Calculated properties

1. Pd4S (space group P-421c): r2SCAN electric field gradient Vzz at S 1.11 ×10²¹ V/m², ηQ(S) 0.00, unsigned quadrupole coupling constant (QCC) of S 1.86 MHz, S NQR frequency ν_NQR (highest line) 0.931 MHz
2. tetragonal FePd2Pt (space group P4/mmm, tetragonal): r2SCAN electric field gradient Vzz at Fe 2.15 ×10²¹ V/m², ηQ(Fe) 0.00, electric field gradient Vzz at Pd 2.88 ×10²¹ V/m², ηQ(Pd) 0.00, unsigned quadrupole coupling constant (QCC) of Pd 46.0 MHz, Pd NQR frequency ν_NQR (highest line) 13.8 MHz